Simulation summary

DFT (r2SCAN) run on Sn21O6(OH)14Cl16 (R32) finished: Sn 5s orbital occupancy per atom = 1.7, centroid of the occupied Sn 5s PDOS (E_VBM = 0) = -3.80 eV, Sn 5p orbital occupancy per atom = 1.2, centroid of the occupied Sn 5p PDOS (E_VBM = 0) = -2.58 eV, O 2p orbital occupancy per atom = 5.0, centroid of the occupied O 2p PDOS (E_VBM = 0) = -4.06 eV
r2SCAN+U run on Am3Mn4LaO12 (Pm, monoclinic) finished: Am 6d orbital occupancy per atom = 1.2, DOS-weighted average of E − EF over occupied Am 6d states = -4.62 eV, Am 5f orbital occupancy per atom = 6.2, DOS-weighted average of E − EF over occupied Am 5f states = -0.80 eV, O 2p orbital occupancy per atom = 4.9, DOS-weighted average of E − EF over occupied O 2p states = -4.06 eV
r2SCAN+U run on K2MnF5·H2O (P21/m, monoclinic) finished: H 1s orbital occupancy per atom = 0.3, centroid of the occupied H 1s PDOS (E_VBM = 0) = -7.22 eV, F 2p orbital occupancy per atom = 5.7, centroid of the occupied F 2p PDOS (E_VBM = 0) = -3.54 eV
r2SCAN+rVV10 run on Pb5Ca3Br16 (Cm, monoclinic) finished: Pb 6s orbital occupancy per atom = 2.0, centroid of the occupied Pb 6s PDOS (E_VBM = 0) = -6.31 eV, Pb 6p orbital occupancy per atom = 1.4, Br 4p orbital occupancy per atom = 5.5, centroid of the occupied Br 4p PDOS (E_VBM = 0) = -1.62 eV
DFT (r2SCAN) run on Ti6BSe2 (P-62m, hexagonal) finished: Ti 3d orbital occupancy per atom = 3.0, DOS-weighted average of E − EF over occupied Ti 3d states = -1.99 eV, B 2p orbital occupancy per atom = 2.8, DOS-weighted average of E − EF over occupied B 2p states = -3.03 eV, Se 4p orbital occupancy per atom = 4.5, DOS-weighted average of E − EF over occupied Se 4p states = -6.24 eV
r2SCAN+rVV10 run on LaSrPS (R3m, rhombohedral) finished: La 5d orbital occupancy per atom = 1.9, La 4f orbital occupancy per atom = 0.2, centroid of the occupied La 4f PDOS (E_VBM = 0) = -0.94 eV, P 3p orbital occupancy per atom = 4.4, centroid of the occupied P 3p PDOS (E_VBM = 0) = -0.70 eV, S 3p orbital occupancy per atom = 5.1
DFT (r2SCAN) run on YPdF6 (P-1) finished: Y 4d orbital occupancy per atom = 0.9, centroid of the occupied Y 4d PDOS (E_VBM = 0) = -4.21 eV, Pd 4d orbital occupancy per atom = 7.9, centroid of the occupied Pd 4d PDOS (E_VBM = 0) = -3.04 eV, F 2p orbital occupancy per atom = 5.6, centroid of the occupied F 2p PDOS (E_VBM = 0) = -3.78 eV
r2SCAN+U run on NpAgTlCl6 (P-31c, trigonal) finished: Np 5f orbital occupancy per atom = 3.8, centroid of the occupied Np 5f PDOS (E_VBM = 0) = -1.58 eV, Cl 3p orbital occupancy per atom = 5.4, centroid of the occupied Cl 3p PDOS (E_VBM = 0) = -2.49 eV
DFT (r2SCAN) run on dicopper sulfide (P21, monoclinic) finished: Cu 3d orbital occupancy per atom = 9.7, DOS-weighted average of E − EF over occupied Cu 3d states = -2.42 eV, S 3p orbital occupancy per atom = 4.9, DOS-weighted average of E − EF over occupied S 3p states = -4.39 eV
DFT (r2SCAN) run on TaNaN2 (R-3m, rhombohedral) finished: Ta 5d orbital occupancy per atom = 2.6, centroid of the occupied Ta 5d PDOS (E_VBM = 0) = -3.90 eV, N 2p orbital occupancy per atom = 4.3, centroid of the occupied N 2p PDOS (E_VBM = 0) = -2.74 eV
r2SCAN+rVV10 run on Bi2Sc3Te (Fddd, orthorhombic) finished: Te 5s orbital occupancy per atom = 1.7, DOS-weighted average of E − EF over occupied Te 5s states = -12.75 eV, Te 5p orbital occupancy per atom = 4.7, DOS-weighted average of E − EF over occupied Te 5p states = -4.43 eV
DFT (r2SCAN) run on CoIr3Ga4 (I4/mmm) finished: Co 3d orbital occupancy per atom = 7.9, DOS-weighted average of E − EF over occupied Co 3d states = -2.18 eV, Ir 5d orbital occupancy per atom = 8.1, DOS-weighted average of E − EF over occupied Ir 5d states = -3.51 eV, Ga 4s orbital occupancy per atom = 1.0, DOS-weighted average of E − EF over occupied Ga 4s states = -8.46 eV
DFT (r2SCAN) run on Ga2AgLa6 (Immm, orthorhombic) finished: Ga 4s orbital occupancy per atom = 1.1, DOS-weighted average of E − EF over occupied Ga 4s states = -5.83 eV, Ga 4p orbital occupancy per atom = 2.1, DOS-weighted average of E − EF over occupied Ga 4p states = -1.30 eV
DFT (r2SCAN) run on Sc2MgInN (P4/mmm) finished: Sc 3d orbital occupancy per atom = 1.7, DOS-weighted average of E − EF over occupied Sc 3d states = -2.35 eV, In 5s orbital occupancy per atom = 1.3, DOS-weighted average of E − EF over occupied In 5s states = -6.05 eV, In 5p orbital occupancy per atom = 3.1, DOS-weighted average of E − EF over occupied In 5p states = -1.86 eV
r2SCAN+rVV10 run on Ba2ZrS4 (P21/m) finished: Ba 5p orbital occupancy per atom = 6.0, centroid of the occupied Ba 5p PDOS (E_VBM = 0) = -11.92 eV, Zr 4d orbital occupancy per atom = 2.8, S 3p orbital occupancy per atom = 5.0, centroid of the occupied S 3p PDOS (E_VBM = 0) = -1.37 eV
DFT (r2SCAN) run on Co3Mn2Cr (Cmmm, orthorhombic) finished: Cr 3d orbital occupancy per atom = 5.2, DOS-weighted average of E − EF over occupied Cr 3d states = -2.08 eV, Mn 3d orbital occupancy per atom = 5.7, DOS-weighted average of E − EF over occupied Mn 3d states = -2.21 eV, Co 3d orbital occupancy per atom = 7.8, DOS-weighted average of E − EF over occupied Co 3d states = -2.11 eV
DFT (r2SCAN) run on Sn4GaAu5 (P1, triclinic) finished: Au 5d orbital occupancy per atom = 9.6, DOS-weighted average of E − EF over occupied Au 5d states = -5.01 eV, Ga 4s orbital occupancy per atom = 1.4, DOS-weighted average of E − EF over occupied Ga 4s states = -6.29 eV, Ga 4p orbital occupancy per atom = 2.2, DOS-weighted average of E − EF over occupied Ga 4p states = -4.21 eV
DFT (r2SCAN) run on InNiLa (Pnma, orthorhombic) finished: In 5s orbital occupancy per atom = 1.1, DOS-weighted average of E − EF over occupied In 5s states = -5.96 eV, In 5p orbital occupancy per atom = 2.2, DOS-weighted average of E − EF over occupied In 5p states = -2.40 eV
r2SCAN+U run on OsFe2BiO8 (Cmmm, orthorhombic) finished: Os 5d orbital occupancy per atom = 5.2, DOS-weighted average of E − EF over occupied Os 5d states = -4.91 eV, O 2p orbital occupancy per atom = 5.0, DOS-weighted average of E − EF over occupied O 2p states = -4.18 eV
DFT (r2SCAN) run on Bi2YTlO6 (R3, rhombohedral) finished: Bi 6s orbital occupancy per atom = 1.7, centroid of the occupied Bi 6s PDOS (E_VBM = 0) = -8.02 eV, Bi 6p orbital occupancy per atom = 1.4, centroid of the occupied Bi 6p PDOS (E_VBM = 0) = -3.25 eV, O 2p orbital occupancy per atom = 5.0, centroid of the occupied O 2p PDOS (E_VBM = 0) = -2.14 eV
DFT (r2SCAN) run on Na5BrCl4 (R-3m, rhombohedral) finished: Br 4p orbital occupancy per atom = 5.7, centroid of the occupied Br 4p PDOS (E_VBM = 0) = -0.95 eV, Cl 3p orbital occupancy per atom = 5.8, centroid of the occupied Cl 3p PDOS (E_VBM = 0) = -1.64 eV
DFT (r2SCAN) run on Zn2AuHf (Cmcm, orthorhombic) finished: Hf 5d orbital occupancy per atom = 3.5, DOS-weighted average of E − EF over occupied Hf 5d states = -2.31 eV, Au 5d orbital occupancy per atom = 9.6, DOS-weighted average of E − EF over occupied Au 5d states = -5.34 eV, Zn 3d orbital occupancy per atom = 10, DOS-weighted average of E − EF over occupied Zn 3d states = -7.52 eV
DFT (r2SCAN) run on Pt2ZrScCa (I-4m2, tetragonal) finished: Sc 3d orbital occupancy per atom = 1.9, DOS-weighted average of E − EF over occupied Sc 3d states = -2.21 eV, Zr 4d orbital occupancy per atom = 3.2, DOS-weighted average of E − EF over occupied Zr 4d states = -2.33 eV, Pt 5d orbital occupancy per atom = 9.0, DOS-weighted average of E − EF over occupied Pt 5d states = -3.92 eV
DFT (r2SCAN) run on ZnAu2La (Cmcm, orthorhombic) finished: La 5d orbital occupancy per atom = 2.3, DOS-weighted average of E − EF over occupied La 5d states = -2.55 eV, La 4f orbital occupancy per atom = 0.2, DOS-weighted average of E − EF over occupied La 4f states = -2.11 eV, Au 5d orbital occupancy per atom = 9.7, DOS-weighted average of E − EF over occupied Au 5d states = -4.85 eV
r2SCAN+rVV10 run on C12H15NO2 (P21) finished: C 2p orbital occupancy per atom = 2.8, centroid of the occupied C 2p PDOS (E_VBM = 0) = -4.50 eV, H 1s orbital occupancy per atom = 0.7, centroid of the occupied H 1s PDOS (E_VBM = 0) = -4.94 eV, O 2p orbital occupancy per atom = 4.5, centroid of the occupied O 2p PDOS (E_VBM = 0) = -3.84 eV
DFT (r2SCAN) run on GaNi4Sc2Ge3 (P-4m2, tetragonal) finished: Sc 3d orbital occupancy per atom = 1.8, DOS-weighted average of E − EF over occupied Sc 3d states = -2.12 eV, Ni 3d orbital occupancy per atom = 8.9, DOS-weighted average of E − EF over occupied Ni 3d states = -2.28 eV, Ga 4s orbital occupancy per atom = 1.2, DOS-weighted average of E − EF over occupied Ga 4s states = -7.17 eV
DFT (r2SCAN) run on GaCa2N (P21/m, monoclinic) finished: Ga 4s orbital occupancy per atom = 1.4, DOS-weighted average of E − EF over occupied Ga 4s states = -5.77 eV, Ga 4p orbital occupancy per atom = 2.3, DOS-weighted average of E − EF over occupied Ga 4p states = -1.91 eV, N 2p orbital occupancy per atom = 4.9, DOS-weighted average of E − EF over occupied N 2p states = -1.54 eV
DFT (r2SCAN) run on Ca2Cu3AgSb4 (P-4m2) finished: Sb 5p orbital occupancy per atom = 4.1, DOS-weighted average of E − EF over occupied Sb 5p states = -3.30 eV
DFT (r2SCAN) run on Zr2Ni2In (Cmmm) finished: Zr 4d orbital occupancy per atom = 3.1, DOS-weighted average of E − EF over occupied Zr 4d states = -2.29 eV, Ni 3d orbital occupancy per atom = 8.8, DOS-weighted average of E − EF over occupied Ni 3d states = -2.35 eV, In 5s orbital occupancy per atom = 1.2, DOS-weighted average of E − EF over occupied In 5s states = -6.02 eV
DFT (r2SCAN) run on PbKPO4 (Pnma, orthorhombic) finished: P 3p orbital occupancy per atom = 1.1, centroid of the occupied P 3p PDOS (E_VBM = 0) = -4.70 eV, O 2p orbital occupancy per atom = 5.0, centroid of the occupied O 2p PDOS (E_VBM = 0) = -2.44 eV
DFT (r2SCAN) run on Zn3CuLa2Ge4 (P-4m2, tetragonal) finished: Zn 3d orbital occupancy per atom = 9.9, DOS-weighted average of E − EF over occupied Zn 3d states = -8.16 eV, Ge 4s orbital occupancy per atom = 1.5, DOS-weighted average of E − EF over occupied Ge 4s states = -8.95 eV, Ge 4p orbital occupancy per atom = 3.3, DOS-weighted average of E − EF over occupied Ge 4p states = -3.33 eV
DFT (r2SCAN) run on Sn2CuRhLa (P21/m, monoclinic) finished: Cu 3d orbital occupancy per atom = 9.7, DOS-weighted average of E − EF over occupied Cu 3d states = -3.13 eV, Sn 5s orbital occupancy per atom = 1.4, DOS-weighted average of E − EF over occupied Sn 5s states = -7.71 eV, Sn 5p orbital occupancy per atom = 2.8, DOS-weighted average of E − EF over occupied Sn 5p states = -2.81 eV